Simulation summary

## SiCl<sub>4</sub> on the 2×1 reconstructed Si(100) surface terminated by one Br per dimer atom, coverage 0.85 per nm², intact
RPBE-D3//r2SCAN+rVV10 results
remark: not checked against measurements
adsorbate binding energy E<sub>b</sub> (more negative = stronger binding): -0.28 eV

## H2O adsorbed on chlorinated rutile TiO2(110), with 2.6 terminal Cl and 2.6 bridging Cl per nm², coverage 0.87 per nm², intact
r2SCAN+rVV10 results
remark: not checked against measurements; depends on the slab's thickness
adsorbate binding energy E<sub>b</sub> (more negative = stronger binding): -1.34 eV

## SiCl<sub>2</sub> on Si-terminated NiSi<sub>2</sub>(111)
RPBE//rev-vdW-DF2 results
remark: the same calculation in rev-vdW-DF2 missed its lab check
adsorption energy ΔE<sub>ads</sub> (exothermic negative): -1.18 eV
formation energy referenced to gas-phase HCl, SiH<sub>4</sub> and H<sub>2</sub>: -1.27 eV

## Ru(Me-amd)2(CO)2 adsorbed on Ru(10-11), Me-amd: N,N'-dimethylacetamidinate
r2SCAN+rVV10//rev-vdW-DF2 results
remark: the same calculation in rev-vdW-DF2 missed its lab check; some starts fell apart, so it may be short-lived
adsorption energy ΔE<sub>ads</sub> (exothermic negative): -6.16 eV
ΔE<sub>f</sub> (vs. Ru(s), CH<sub>4</sub>(g), NH<sub>3</sub>(g), H<sub>2</sub>O(g), H<sub>2</sub>(g)): 8.76 eV

## HNEt2 adsorbed on fluorinated α-Al2O3(0001), with 15.3 bridging F per nm², coverage 0.73 per nm², intact
rev-vdW-DF2//r2SCAN+rVV10 results
remark: not checked against measurements
adsorbate binding energy E<sub>b</sub> (more negative = stronger binding): -0.35 eV

## atomic F adsorbed on bare zinc-blende ZnS(110), coverage 0.82 per nm²
HSE06-D3//r2SCAN+rVV10 results
remark: the same calculation in r2SCAN+rVV10 missed its lab check; a bond of the surface opens
adsorbate binding energy E<sub>b</sub> (more negative = stronger binding): -2.42 eV
adsorption energy referenced to half a gas-phase F<sub>2</sub> molecule: -1.65 eV

## atomic Cl adsorbed on Co/Si-terminated CoSi(100) precovered with 8.5 Cl per nm², 1.17 nm² cell
RPBE//rev-vdW-DF2 results
remark: the same calculation in rev-vdW-DF2 missed its lab check on clean surfaces; the surface itself rearranges; the layer rearranges into a higher form than its reference, and a lower one may exist
adsorption energy ΔE<sub>ads</sub> (exothermic negative): -1.20 eV
E<sub>ads</sub> − E<sub>ads</sub>(clean surface), positive if weaker: 1.81 eV

## F<sub>2</sub> on the (0001) face of β-Si<sub>3</sub>N<sub>4</sub> with surface densities of 6.0 nm⁻² F and 6.0 nm⁻² NH, coverage 0.67 per nm², intact
RPBE-D3//r2SCAN+rVV10 results
remark: not checked against measurements; at best metastable, as a reacted form is lower in r2SCAN+rVV10
adsorbate binding energy E<sub>b</sub> (more negative = stronger binding): -0.10 eV